Calculations on Co$_{3}$Hf$_{2}$Mn (R$\bar{3}$m) with r2SCAN yield a shear elastic modulus of 78 GPa and a tensile modulus of 202 GPa. With r2SCAN, we obtain for Hf2Ta2B2C3 (P-6m2) a shear elastic modulus of 224 GPa and a tensile modulus of 534 GPa.